{"formula": "Nb3Se4", "sg": "P63/m, no. 176", "case": "substitutional Si on the Nb site (Si_{Nb}), 1 out of 12", "xc": "r²SCAN", "unit-cell parameter a [angstrom]": 9.989, "c-axis length [angstrom]": 3.486, "⟨dNN⟩ (dopant site, 8-fold coordination) [angstrom]": 2.823, "relative change in mean atomic volume [%]": -0.573}
{"formula": "Ti2TaSi6", "sg": "C222, no. 21", "case": "neutral Ta-on-Ti antisite (Ta_{Ti}), 36-atom supercell, referenced to the pure elements", "xc": "PBEsol", "defect formation energy [eV]": 0.10}
{"formula": "cubic boron nitride", "case": "substitutional Fe on the B site (Fe_{B}), 1 out of 27", "xc": "revTPSS", "remark": "doubtful: it includes the strain energy of another functional's geometry", "substitutional energy [eV]": 7.26}
{"formula": "PtSbSe", "sg": "P3m1, no. 156", "case": "substitutional Mo on the Sb site (Mo_{Sb}), 1 out of 9", "xc": "HSE06", "substitutional energy [eV]": 1.60}
{"formula": "Fe3Co3Ga2", "sg": "Pmmm, no. 47", "case": "neutral Co-on-Ga antisite (Co_{Ga}), 32-atom supercell, referenced to the pure elements", "xc": "r²SCAN", "defect formation energy [eV]": 0.20}
{"formula": "HfIrIn", "sg": "P-62m", "case": "neutral Ir-on-In antisite, 27-atom cell, from the pure elements", "xc": "PBEsol", "defect formation energy [eV]": 0.71}
{"formula": "CoPtSi2(001) surface", "sg": "P21, no. 4", "case": "14.1 Å thick film", "xc": "r²SCAN", "surface energy per unit area [J m-2]": 0.95}
{"formula": "Cs2AuCdO", "sg": "P21/m", "case": "(010) surface, 9.7 Å film", "xc": "HSE06", "remark": "doubtful: it includes the strain energy of another functional's geometry", "surface energy per unit area [J m-2]": 0.17}